According to r2SCAN meta-GGA, HgOs<sub>5</sub>Ti<sub>6</sub> in P4/mmm, tetragonal has an atomic volume of 15.3 A^3/atom.
At the a fit to the RPA's screening (on r²SCAN's bands) level, Hf<sub>3</sub>S<sub>5</sub>Te in P31m, trigonal shows an inverse screening length of 1.26 Å⁻¹.
At the r2SCAN meta-GGA level, MgSnBi2 in I-42d shows an atomic volume of 37.8 A^3/atom.
According to r2SCAN meta-GGA, CsVSe2 in P-1 has a net spin moment of 0.00 μ_B/atom.